DFT results

According to mTASK, monoclinic C2H6Zn [#14] (cell parameters taken from C2H6Cd) has a calculated energy band gap of 7.0 eV.

According to DD-RSH-CAM, tetragonal ordered Ba0.75Ca0.25S [#123] has a calculated energy band gap of 3.7 eV.

According to hybrid DFT (HSE06), TlYbF3 [Pm-3m] (remark: doubtful: two programs disagree under PBEsol) has a lattice parameter a of 4.405 Å, a density of 8.443 g/cm^3 and a mean nearest-neighbour (NN) spacing of 2.385 Å.

According to SevenNet-0 (machine-learned potential), rhombohedral TiMo3 [#166] (biaxial ε_∥ = +3%, (11-20) plane) has an average volume per atom of 16 Å^3/atom.

At the mBEEF level, rhombohedral YAgO2 [#166] shows a calculated energy band gap of 2.9 eV.

According to r2SCAN+rVV10, monoclinic HfVS3Se [#6] has a DOS near E_F (about ±0.2 eV) of 0.302 states/eV per atom, a spin polarization near E_F of 76.35 %, a modulus of rigidity (Hill average) of 24.44 GPa, a Hill Young's modulus E_H of 60.19 GPa, a largest single-site spin moment (m_max) of 1.268 μB and a Poisson's ratio (Hill) of 0.231.

According to DFT (PBEsol), triclinic ordered Zn0.8Hg0.2Se0.2Te0.8 [#1] (+2.4% biaxial strain in (001), no Poisson relaxation) has an electron effective mass of 0.05 m₀.

According to DFT (PBEsol), cubic HfMnRhGe [#216] has an average volume per atom of 14 Å^3/atom.

According to DD-PBE0, hexagonal BaHOI [#186] has a calculated direct band gap of 5.942 eV.

According to hybrid DFT (HSE06), cubic Cu3N [#221] has a calculated energy band gap of 1.0 eV. Experiment gives Cu3N (Pm-3m) a band gap of 1.75 eV.

At the r2SCAN+rVV10 level, monoclinic VSn2S3Te2Se [#8] (remark: doubtful) shows a DOS near E_F (about ±0.2 eV) of 0.290 states/eV per atom.

At the DFT (r2SCAN) level, tetragonal CdCu4S5 [#82] (cell parameters taken from MnCu4S5) shows a mean nearest-neighbour (NN) spacing of 2.230 Å and a mean bond length between the Cd site and its 4 nearest neighbours of 2.493 Å.

At the PET-OMat-S (machine-learned potential) level, NiSc2S4 [Fd-3m] (remark: not the ground state; without LO-TO splitting) shows a highest Γ-point phonon frequency of 337 1/cm.

At the PBEsol+SOC level, tetragonal ordered MnNi2Si0.5Ge0.5 [#123] shows a DOS near E_F (about ±0.2 eV) of 0.740 states/eV per atom, a largest single-site spin moment (m_max) of 3.219 μB and a magnitude of the largest atomic orbital magnetic moment of 0.019 μB.

According to r2SCAN+rVV10, orthorhombic TiVO4 [#26] has a formation energy from the elements of -3.0 eV atom⁻¹.

According to PET-OMat-S (machine-learned potential), rhombohedral KReBr6 [#148] has an average volume per atom of 36 Å^3/atom.

At the AM05 level, trigonal Pb3Cu2Zn2P4 [#164] shows a DOS near E_F (about ±0.4 eV) of 0.221 states/eV per atom.

According to EAM (force field), tetragonal MoPt3Cu2 [#123] has an average volume per atom of 14 Å^3/atom.

At the MACE-MPA-0 (machine-learned potential) level, Yb6TaO12 [R-3] shows a Poisson's ratio (Hill) of 0.328, a longitudinal wave velocity of the polycrystalline aggregate of 3.659 km/s, a polycrystalline shear wave velocity of 1.851 km/s and a Debye temperature derived from elastic moduli of 259.8 K.

According to TM, orthorhombic CrAs2 [#58] (moments alternating up-down-up-down) has a net spin moment of 0.0 Bohr magnetons per atom.

According to DFT (PBEsol), KO [Cmce] (-1.5% uniaxial strain along [100]) has an electron effective mass of 0.97 m₀.

At the hybrid DFT (HSE06) level, Nb3Ru5Ir4 [Pmmm] shows a DOS near E_F (about ±0.4 eV) of 0.657 states/eV per atom.

According to r2SCAN+rVV10, orthorhombic Cu2Au6In [#71] has a DOS near E_F (about ±0.2 eV) of 0.286 states/eV per atom.

According to SCAN+rVV10, tetragonal Sc2PdSb3 [#115] (remark: doubtful) has a DOS near E_F (about ±0.2 eV) of 0.596 states/eV per atom.